First-principles data

We ran PBEsol on Rh6CrReAs8 (Cm) and found that its mean atomic volume is 15.2 A^3/atom.